First-principles data

compound; symmetry; system; functional; remark; result
bare Mo(110) slab; -; "reaction [O]* + Mo(NMe2)4 → NMe2* + [O]Mo(NMe2)3 (Mo(NMe2)4 = tetrakis(dimethylamido)molybdenum) at a full inhibitor layer of acetic acid (bound by AcOH → C2H3O* + O* + ½ H2; 3.9 per nm²), 1.54 nm² cell, gas at 10 Pa"; transition-state theory on r2SCAN+rVV10; "not checked against measurements; from a constrained structure, not a true saddle; the adsorbed precursor is ionized, so this holds only at about one per cell; the true top may be higher; with estimated vibrations"; "log10 of the net rate per site in s⁻¹ at 150 °C, ignoring competing reactions -12.0; log10 of the net rate per site in s⁻¹ at 250 °C, ignoring competing reactions -10.8; log10 of the net rate per site in s⁻¹ at 350 °C, ignoring competing reactions -9.9"
reaction Ni(Me-amd)* → Ni* + Me-amd* on Al/Ni-terminated NiAl(110) precovered with 4.3 CN per nm²; -; 0.94 nm² cell, Me-amd: N,N'-dimethylacetamidinate; harmonic transition-state theory on optB88-vdW//rev-vdW-DF2; "the same calculation in rev-vdW-DF2 missed its lab check on clean surfaces' barriers; the surface itself rearranges; the saddle has no imaginary mode on a rigid slab; the layer rearranges into a higher form than its reference, and a lower one may exist; the search may have missed a lower arrangement of the layer"; "log10 of the forward rate coefficient in s⁻¹ at 200 °C 9.9; log10 of the forward rate coefficient in s⁻¹ at 300 °C 10.3; log10 of the forward rate coefficient in s⁻¹ at 400 °C 10.5"
isolated neutral Ne–Al atom pair; -; lowest electronic state found, relative to the separate atoms; scalar-relativistic CCSD(T); not checked against measurements; "interaction energy at a separation of 2.6 Å 0.148 eV; interaction energy at a separation of 2.8 Å 0.074 eV; interaction energy at a separation of 3 Å 0.032 eV"
isolated neutral Na–Sr atom pair; -; lowest electronic state found, relative to the separate atoms; scalar-relativistic CCSD(T); not checked against measurements; "interaction energy at a separation of 1.3 Å 30.47 eV; interaction energy at a separation of 1.4 Å 21.83 eV; interaction energy at a separation of 1.5 Å 15.78 eV; interaction energy at a separation of 1.6 Å 11.59 eV; interaction energy at a separation of 1.8 Å 6.675 eV; interaction energy at a separation of 2 Å 4.195 eV"
transition state in the aqueous oxidation of the Ge-H bond of GeH(SiH3)(OH)-H (a cluster model of SiGe) by peracetic acid; -; "3 further explicit waters, etchant at 1 mol/L, one-step oxidation; at this point: Ge-O forms, H-O forms, Ge-H breaks and O-O breaks"; B3LYP-D4/C-PCM; -; "Ge–H(leaving group) distance 1.638 angstrom; unsigned wavenumber of the imaginary mode 831 1/cm; d(Ge–O) of the forming bond 2.969 angstrom; angle between the incoming and leaving groups at the reaction center 12 deg"
hydroxylated monoclinic HfO2(-111), with 2.3 terminal OH and 2.3 bridging OH per nm²; -; "surface O atom (bonded to 3 Hf, and to Zr of the adsorbate; 1.2 Å below the adsorbate-free surface's top heavy atom) beside reacted ZrCl4 (split into Cl3Zr (on Hf and O) and Cl (on Hf)), coverage 0.76 per nm²"; PBEsol ΔSCF on r2SCAN+rVV10 geometries; "its lab check passed, but had no case like this; other products may be lower"; "O 1s core-level binding energy (CLBE, from the surface's pre-adsorption vacuum level, aligned to one measured peak) 535.12 eV; O 1s binding energy shift relative to the substrate peak -0.23 eV"
(2×1)-reconstructed Si(100) surface with each dimer atom capped by one F; -; "C atom (in C5H13AlO; bonded to H, O and 2 C) of reacted AlMe2(OiPr) (turned into C5H13AlFO (with F from the slab, on Si)), coverage 0.85 per nm²"; r2SCAN on r2SCAN+rVV10 geometries; other products may be lower; ground-state Bader charge of C 0.41 e
bare RuAl(110) surface; -; C atom (bonded to 2 F, and to 2 Ru of the surface) of intact adsorbed CF2, coverage 1.00 per nm²; r2SCAN on r2SCAN+rVV10 geometries; at best metastable, as a reacted form is lower; "ground-state Bader charge of C 0.76 e; Bader atomic charge q(C) in the core-hole final state, hole charge counted 0.15 e; core-hole-induced increase in the adsorbate's Bader electron count (overestimates CT) 1.05"
InGaZnO4; P2/m; N on O's site next to Sn on Ga's site, Ga and Zn ordered in rows, charge +1, spin 1/2, on the O site with 2 Ga and 2 Zn at a mean 2.03 Å, about C1 symmetry, nucleus: O with 1 Zn at 1.99 Å and 3 In at 2.16 to 2.17 Å, 2.89 Å from the atom with the most spin; r2SCAN on HSE06 geometries; -; "e²qQ/h for ¹⁷O 0.33 MHz; Voronoi atomic spin population ρ 0.036 electrons"
amorphous TiO2 surface bearing 4.1 OH groups per nm²; -; "reaction O-H* + HfCl4 → O-HfCl3* + HCl at a full inhibitor layer of acetic acid (bound by AcOH + OH* → C2H3O2* + H2O; 4.1 per nm²), less one molecule per cell,, 1.46 nm² cell, gas at 10 Pa"; transition-state theory on optB88-vdW//r2SCAN+rVV10; "not checked against measurements; one patch of a glass that a learned potential made; with estimated vibrations"; "Arrhenius activation energy at 250 °C, relative to the adsorbed state 0.48 eV; decadic logarithm of the rate coefficient in s⁻¹ for reaction out of the adsorbed state at 250 °C 8.5; log10(k_−1/s⁻¹) for the reverse step at 250 °C 11.7; Arrhenius desorption energy E_des of the gaseous product, T = 250 °C 0.32 eV; log10[k_des(product) (s⁻¹)] at 250 °C 12.7; log10 of the probability of reaction per gas-surface collision at 250 °C 0.0"
pre-reactive complex for the oxidative addition reaction Mo(CO)5 + CH3CH2I → Mo(C2H5)I(CO)5 in the gas phase; -; singlet; PW6B95-D3(BJ)//ωB97X-D3(BJ); not checked against measurements; H(298 K) − ΣH(free reactants, 298 K) -96.2 kJ mol⁻¹
clean C54-TiSi2(001); -; "surface Si atom (bonded to 3 Si and 4 Ti, and to Al of the adsorbate; 0.6 Å below the adsorbate-free surface's top heavy atom) beside intact adsorbed AlMe3, coverage 0.64 per nm²"; r2SCAN+rVV10; "the thin slab distorts; the surface is metastable, as it has a lower form; a bond of the surface opens"; "smallest bonded Si–Si distance 2.29 angstrom; longest Si-Si bond distance 2.37 angstrom; shortest Si–Ti bond length 2.52 angstrom; longest Si–Ti bond length 2.93 angstrom; Si–Al bond length to the adsorbate 2.58 angstrom"
e + GaCl2(AsH3) → Cl + GaCl(AsH3)+ + 2e (dissociative ionization, gas phase); -; -; PBE0-D3(BJ)//ωB97X-D3(BJ); not checked against measurements; 0 K thermochemical threshold energy 10.62 eV
tetragonal (P42/nmc) ZrO2 with Ga on 6.25% of the cation sites and V on 6.25% of the cation sites; -; stress-free, one quasi-random Zr28Ga2V2O64 cell; r2SCAN+rVV10; the tetragonal cell is distorted, and is tetragonal only on average; "mean Bader charge on Ga atoms 2.00 e; mean Bader charge on Zr atoms 2.70 e; mean Bader charge on V atoms 2.31 e; mean Bader charge on O atoms -1.31 e"
dehydrated a-SiO2 surface carrying free OH groups (1.4 per nm²) alongside strained, exposed Si atoms; -; "C atom (in C9H24N3Zr; bonded to 3 H and N; C-N 1.44 Å; one of 2 alike) of reacted Zr(NEtMe)4 (split into C9H24N3Zr (on O and Si) and C3H8N (on Si)), coverage 0.69 per nm²"; HSE06 ΔSCF on r2SCAN+rVV10 geometries; "not checked against measurements; one small patch, and a learned potential made the glass; the surface is metastable, as it has a lower form; other products may be lower"; C 1s binding energy shift relative to C bonded to 3 H and N in gas-phase TEMAZ 0.16 eV
clean ZnO(10-10) (wurtzite); -; reaction SiMe3(NMe2) → SiMe3* + NMe2* (dissociative adsorption), 1.34 nm² cell; r2SCAN+rVV10; -; "ΔE_ZPE of the intrinsic activation barrier (adsorbed state → TS) -0.03 eV; zero-point vibrational energy (ZPVE) correction to the TS energy, relative to the separated reactants -0.03 eV; zero-point energy correction to the adsorption energy before reaction 0.00 eV"
the reaction Ru(CH2CHCHCH2)(PhEt)(g) + 24 N2O(g) → Ru(s) + 12 CO2(g) + 8 H2(g) + 24 N2(g); -; PhEt: ethylbenzene; ωB97M(2) with measured sublimation enthalpies; the same calculation in ωB97M-V missed its lab check; reaction enthalpy ΔH at T = 298 K -70.94 eV
Rh self-diffusion along the Σ5 (310)[001] symmetric tilt boundary in fcc Rh; -; -; RPBE; the same calculation in r2SCAN missed its lab check; "Q = E_f + Em along [001] (E_f = 0 if no defect must form) 1.24 eV; Q = E_f + Em along [1-30] (E_f = 0 if no defect must form) 1.22 eV; activation energy in the easiest direction minus the bulk value -2.22 eV"
the aqueous oxidation of the Ge-Ge bond of Ge(GeH3)(OH)2-GeH3 (a cluster model of germanium) by ClO⁻; -; 3 further explicit waters, etchant at 1 mol/L, multistep oxidation; r2SCAN-D4/SMD//B3LYP-D4; "this method missed its lab check; ωB97M-V's barriers for Ge and SiGe are far above those from measured etch rates"; "largest free energy barrier at 25 °C measured from the reactants or any preceding minimum 40.5 kJ mol⁻¹; common logarithm of the transition-state theory (TST) rate per bond per second in 1 molar etchant at 25 °C 5.7"
LaRhIn2; Cmcm; r2SCAN structure, axes a < c < b; PBEsol; -; mean Fermi velocity vF 5.43 ×10⁵ m/s
clean α-Al2O3(0001) slab; -; "surface Al atom (bonded to 3 O, and to Cl of the adsorbate; 0.5 Å above the adsorbate-free surface's top heavy atom; one of 2 alike) beside the adsorbed product of the step HfCl3* → HfCl2* + Cl* (earlier: HfCl4 dissociates at its bond to Cl), coverage 0.73 per nm²"; r2SCAN ΔSCF on r2SCAN+rVV10 geometries; "its lab check passed, but had no case like this; its calibration, in a metal, may not carry over; the product may have lower forms"; Al 2p3/2 core-level binding energy (CLBE, from the surface's pre-adsorption vacuum level, aligned to one measured peak) 77.99 eV
stack of SiO2 on Si(001) (model 2); -; interface 2; HISS; "one small model of the interface; the same calculation in HSE06 missed its lab check"; "height of the Si valence band maximum above that of amorphous SiO2 4.25 eV; electron barrier height from the Si CBM to the amorphous SiO2 CBM 2.88 eV"
cubic Al (aluminum); #225; defect pair of ruthenium and off-center fluorine, each replacing one aluminum atom,, 108-site supercell; r²SCAN; "this method missed its lab check on indium's pairs in Cu and Ag; may include binding to the vacancy beside F; may not be converged with the k-mesh"; Eb of the most stable configuration found (Eb > 0 for attraction) 0.138 eV
isolated neutral Y–Ru atom pair; -; lowest electronic state found, head-on collision, by centre-of-mass energy; scalar-relativistic LDA; not checked against measurements; "turning-point distance for a collision energy of 1000 eV 0.664 angstrom; turning-point distance for a collision energy of 3000 eV 0.4718 angstrom"
β-Si3N4(0001) with surface densities of 6.0 nm⁻² for NH2 and 6.0 nm⁻² for NH; -; band of the antisymmetric N-H stretch of weakly hydrogen-bonded NH2 bonded to Si (2 modes per cell) at the reacting site before the step N-H* + SiH3(NiPr2) → N-SiH3* + HNiPr2, 1.5 nm² cell; rev-vdW-DF2; -; mean internuclear distance r of the bonds taking part in the stretch 1.021 angstrom
Cu (100) surface, no adsorbates; -; etch step HF(g) → F (on 2 Cu) + H (on 2 Cu) (HF breaking its H-F bond), 1.01 nm² cell; r2SCAN+rVV10; -; "interatomic F-H distance in the activated complex (bond cleaved by the reaction) 1.28 angstrom; lower bound on the imaginary frequency of the transition state 1159 1/cm"
amorphous InGaZnO_x (In/Ga/Zn molar ratio 3/1/1); -; "O atom (bonded to 2 In and 1 Ga; to 2 In, 1 Ga and 1 Zn without the defect; 2.94 Å from the defect) at an O vacancy holding one H (charge +1; as H on metal; the missing O was bonded to 3 In; nearest metals In at 2.0 Å, In at 2.1 Å, In at 2.2 Å, In at 3.2 Å and Ga at 3.6 Å)"; HSE06 on r2SCAN geometries; "such values missed their lab check; a learned potential made the glass"; ¹⁷O C_Q 3.94 MHz
heavily arsenic-doped germanium (Fd-3m, 3.12% of sites substituted, 1.4×10²¹ cm⁻³); -; periodic array of neutral dopants, at the undoped r2SCAN lattice, no spin-orbit coupling, conduction band edge taken at L; TASK on r2SCAN geometries; not checked against measurements; "Fermi energy measured from the bottom of the conduction band for rigid filling of the undoped host bands with as many electrons 0.564 eV; rigid-band density of states at the Fermi level of the undoped host at the same electron concentration 6.5e+21 per eV per cm³"
2×1-reconstructed Ge(001), otherwise H-terminated; -; "reaction C2H4(g) → C2H4* (addition to dangling bonds; one C atom bonds to each site) at the two atoms of one dimer (bare Ge and bare Ge), 2.56 nm² cell"; r2SCAN+rVV10; not checked against measurements; "energy of adsorption before reaction, with negative values for bound states -0.67 eV; reaction energy relative to the separated reactants -1.55 eV"
gaseous AlMe(NMe3); -; name: methyl(trimethylamine)aluminium; B2GP-PLYP-D3(BJ)//ωB97X-D3(BJ); not checked against measurements; "vertical ionisation energy (VIE) 6.22 eV; adiabatic ionization potential 5.85 eV"
amorphous InGaZnO_x (In/Ga/Zn molar ratio 3/2/1); -; "O atom (bonded to 2 In and 1 Ga; 3.22 Å from the defect) at interstitial H (charge -1; as a hydroxyl; nearest metals In at 2.6 Å, In at 2.7 Å, In at 2.9 Å, In at 2.9 Å and Ga at 3.2 Å)"; r²SCAN; "not checked against measurements; a learned potential made the glass; it may ionize in a larger cell; metals trap two of the electrons, and in HSE06 such forms are almost never as stable as charge +1; without the cell's charged background, about 0.2 eV higher per unit of positive charge; with the core hole its sign may differ"; "initial-state chemical shift of the O 1s binding energy from its mean in the defect-free film 0.44 eV; initial-state O 1s core-level shift (CLS) from the same atom's binding energy in the pristine structure -0.01 eV"
H2SO4-aided B-O hydrolysis step in the aqueous etching of borosilicate glass (cluster model B(OH)2-OSi(OH)3); -; 3 further explicit waters, etchant at 1 mol/L, its parts already together, associative path; ωB97M-V/SMD//B3LYP-D4; this method missed its lab check; "gas-phase electronic contribution to the activation free energy at 25 °C -3.7 kJ mol⁻¹; solvation contribution to the Gibbs free energy of activation (implicit solvent, 25 °C) -5.6 kJ mol⁻¹; ΔZPE‡ at 25 °C 6.0 kJ mol⁻¹; thermal contribution to the activation enthalpy (excluding zero-point energy) at 25 °C -4.9 kJ mol⁻¹; entropic contribution (−TΔS‡) to the Gibbs free energy of activation at 25 °C 66.0 kJ mol⁻¹"